According to PBEsol on HSE06 geometries, Ni on Zr's site in monoclinic ZrO2 (space group P21/c) (charge 0, spin 1, about C1 symmetry, nucleus: Zr with 7 O at 2.05 to 2.28 Å, 3.87 Å from the atom with the most spin) (remark: not checked against measurements; a lower, rearranged state exists; not a gapped ground state in this method) has a quadrupole interaction constant eQV_zz/h for zirconium-91 of -32.2 MHz.